When the polar Pca2₁ phase of ZrO2 with 6.25 cat.% Sm and compensating vacancies on 1.56% of O sites (0 GPa, Zr30Sm2O63 quasirandom supercell, single configuration) is calculated with r2SCAN+rVV10, the density is 6.102 g/cm³ and the effective polar phonon frequency is 295 cm-1.

We ran r2SCAN + defect scattering theory on a tin dopant on a silicon site in NiSi in Pnma (remark: not checked against measurements) and found that its residual resistivity in the dilute limit (averaged over directions) is 1.77 μΩ cm per at.%, its residual resistivity in the dilute limit (along a) is 1.72 μΩ cm per at.%, its residual resistivity in the dilute limit (along b) is 1.94 μΩ cm per at.% and its residual resistivity in the dilute limit (along c) is 1.64 μΩ cm per at.%.

When Al_Au–V_Au defect complex in AlAu in P21/m (angle between the a and c axes of 92°) is calculated with RPBE (remark: not checked against measurements), the binding energy (positive if they attract) (Au vacancy and Al on Au's site) is 0.13 eV.

We ran r2SCAN on Cl_O in amorphous In-Ga-Zn-O (In:Ga:Zn = 3:1:1) (O site with bond lengths of 2.00, 2.06 Å (O–Zn) and 2.12, 2.21 Å (O–In) before defect formation, εF at the CBM, μ = ½E(Cl2) and ½E(O2)) (remark: a learned potential made the glass; not checked against measurements; one site in one model) and found that its formation energy (charge +1) is 1.25 eV.

When the gas-phase dissociative electron attachment e⁻ + ZnEt(OiPr) → Zn(OiPr)⁻ + C2H5 is calculated with PBE0-D3(BJ)//ωB97X-D3(BJ) (remark: not checked against measurements), the thermochemical threshold energy at 0 K is 1.19 eV.

We ran RPBE//rev-vdW-DF2 on dmbd adsorbed on Ru(10-15) (dmbd: 2,3-dimethylbutadiene) (remark: the same calculation in rev-vdW-DF2 missed its lab check) and found that its adsorption energy (negative if bound) is -1.66 eV and its formation energy (against CH4(g) and H2(g)) is 4.85 eV.

We ran r2SCAN+rVV10 on a C atom (bonded to O) of gaseous carbon monoxide (CO) (free gas-phase molecule) and found that its bond length C-O is 1.13 Å.

When the reaction Al(N(CH3)2)* → Al* + N(CH3)2* on Al/Co-terminated CoAl(110) is calculated with optB88-vdW//rev-vdW-DF2 (remark: this method puts whole depositions too far uphill), the reaction energy (each species adsorbed separately) is 0.70 eV.

We ran DD-r2SCAN on a platinum dopant on a silicon site in zinc-blende Si0.5Ge0.5 in F-43m (ordered alloy, total magnetic moment 1 μB for q = -1 and 0 μB for q = -2) (remark: the same atoms are lower as another defect; the spin is unsure) and found that its mass-weighted displacement ΔQ between the charge states (-1/-2) is 3.08 amu^½ Å and its largest displacement of an atom between the charge states (-1/-2) is 0.15 Å.

We ran rev-vdW-DF2 on decomposition of adsorbed Al(C2H5)F to adsorbed AlF and adsorbed C2H5 on Al/Ni-terminated NiAl(110) (remark: this method missed its lab check; the saddle has no imaginary mode on a rigid slab) and found that its activation barrier from the adsorbed reactant is 0.85 eV.

When atomic Br adsorbed on Si-terminated C54-TiSi2(111) precovered with 18.4 Si per nm² (1.36 nm² cell) is calculated with r2SCAN+rVV10//rev-vdW-DF2 (remark: the same calculation in rev-vdW-DF2 missed its lab check on clean surfaces; the surface itself rearranges; the layer rearranges into a lower form than its reference; an adsorbed state may be short-lived; the layer is metastable), the adsorption energy (negative if bound) is -3.60 eV and the change in adsorption energy from the clean surface (positive if weaker) is -0.70 eV.

We ran PBEsol (partly with r2SCAN force constants) + T-matrix and Boltzmann transport on a potassium dopant on a silicon site in 3C-SiC (charge state +1, 2 unpaired electrons, free-carrier scattering neglected, defect concentration 1 × 10²⁰ cm⁻³) (remark: the same calculation in r2SCAN missed its lab check on dopants that give free carriers; the defect's scattering is probably a little low; leaves out scattering by the defect's spin or reorientation; may not be converged in the phonon mesh) and found that its reduction of the lattice thermal conductivity at 300 K is 65 % and its added thermal resistivity at 300 K is 3.8 m K/kW.

We ran r2SCAN on Si_Al substitutional defect at the coincidence-site interface of Al3Sc(111) and TiN(111), the latter N-terminated (most favorable segregation site, 1 solute per 0.87 nm², supercell with 1:4 surface cells, rotation angle 0°, in-plane strains in TiN of -3.4% and -3.4%) (remark: an idealized interface, with no sites tried inside the TiN) and found that its shortest Si-Sc distance from the solute is 2.75 Å, its shortest Si-Al distance from the solute is 2.91 Å and its Voronoi volume of the Si solute is 17.0 Å³.

When Lu-doped wurtzite GaN with Lu on 8.33% of cation sites (0 GPa, Ga44Lu4N48 quasirandom supercell, single configuration) is calculated with r2SCAN (remark: not checked against measurements), the lattice constant a is 3.228 Å and the lattice constant c is 5.216 Å.

We ran r2SCAN+rVV10 on Ir(111) with 1/4 ML of substitutional Ti in the topmost layer (remark: the added element's arrangement is assumed) and found that its work function is 5.4 eV.

We ran r2SCAN molecular dynamics on one impact of a neutral 6.8 eV Xe atom on clean (111) surface of platinum (target at 0 K, bombarded at 30° to the normal, line of incidence 1.00 and 1.90 Å from two Pt atoms in the top surface plane, depth zero at the highest host atom, negative on the vacuum side) (remark: one trajectory, not a mean) and found that its kinetic energy of the slab (at 118.4 fs) is 2.31 eV, its kinetic energy of the slab (at 160.4 fs) is 2.04 eV, its kinetic energy of the slab (at 196.4 fs) is 1.81 eV, its kinetic energy of the slab (at 232.4 fs) is 1.75 eV, its kinetic energy of the slab (at 304.4 fs) is 1.70 eV and its kinetic energy of the slab (at 340.4 fs) is 2.16 eV.

We ran ωB97M-V/SMD//B3LYP-D4 on the aqueous cleavage of the Si-O bond of Si(CH3)(OH)2-OSi(OH)3 (a cluster model of a low-k organosilicate) by HF2⁻ (3 further explicit waters, etchant at 1 mol/L, associative path) (remark: this method missed its lab check; in ωB97M-V/SMD it lies below a neighboring minimum, so is no barrier from that side) and found that its Gibbs energy of the second transition state relative to the separated reactants (H transfer, 25 °C) is 41.8 kJ/mol.

When an O atom (bonded to 3 In; 2.76 Å from the defect) at interstitial H (charge -1; as a hydroxyl; nearest metals In at 2.6 Å, Zn at 2.6 Å, In at 2.6 Å, In at 2.6 Å and Zn at 2.7 Å) in amorphous indium gallium zinc oxide with an atomic ratio of In:Ga:Zn = 2:1:1 is calculated with r2SCAN (remark: such values missed their lab check; a learned potential made the glass; it may ionize in a larger cell; metals trap two of the electrons, and in HSE06 such forms are almost never as stable as charge +1), the quadrupole coupling C_Q of ¹⁷O is 6.03 MHz and the field-gradient asymmetry η is 0.46.

When B adsorbed on free-standing single-layer h-BN is calculated with rev-vdW-DF2 (remark: the conduction band edge is a weakly bound state; such values missed their lab check), the transition level below conduction band (+1/0) is 3.10 eV and the transition level below conduction band (0/-1) is 0.94 eV.

We ran r2SCAN+rVV10//rev-vdW-DF2 on an adlayer of PF3 on Si-terminated IrSi(011) (axes b < a < c) (1.57 nm² cell) (remark: not checked against measurements) and found that its mean adsorption energy per adsorbate (negative if bound) (4.4 per nm²) is -1.54 eV and its mean adsorption energy per adsorbate (negative if bound) (5.1 per nm²) is -1.52 eV.

We ran ωB97M-V/C-PCM//B3LYP-D4 on Si–N bond cleavage in the silicon nitride cluster model Si(NHSiH3)2(OH)-NHSiH3 by two HF molecules in aqueous solution (explicit solvation by 3 extra waters, 1 molar etchant in preassociated form, associative channel) (remark: this method missed its lab check; the change with temperature is unreliable; ωB97M-V's Si-N barriers are far below those from measured etch rates) and found that its log10 of the Eyring rate per bond in s⁻¹ (80 °C, 1 mol/L of preassociated etchant) is 5.1.

When the polar Pca2₁ phase of HfO2 with 6.25 cat.% Eu and compensating vacancies on 1.56% of O sites (zero stress, single Hf30Eu2O63 SQS, single domain, axis 1 ∥ long axis, axis 3 ∥ P (fluorite reference)) is calculated with PBEsol (remark: not checked against measurements), the piezoelectric constant e33 is -1.35 C/m², the piezoelectric constant e31 is -1.39 C/m², the piezoelectric constant e32 is -1.40 C/m², the piezoelectric constant e15 is -0.21 C/m² and the piezoelectric constant e24 is 0.64 C/m².

We ran PBE0-D3(BJ)//ωB97X-D3(BJ) on the reactant complex of the gas-phase reaction Al(CH3CH(CH3)O)(CH3)2 + Si(OH)(CH3)(OSiH3)2 → Al(OSi(CH3)(OSiH3)2)(CH3CH(CH3)O)(CH3) + CH4 (singlet; second reactant: a molecular model of a silanol beside a methyl; surface modeled: a low-k organosilicate) (remark: not checked against measurements) and found that its enthalpy at 298 K relative to the separated reactants is -93.2 kJ/mol.

When the dissociative attachment process e + BiI3 → I⁻ + BiI2 in the gas phase is calculated with B2GP-PLYP-D3(BJ)//ωB97X-D3(BJ) (remark: not checked against measurements), the thermochemical threshold energy at 0 K is -0.94 eV.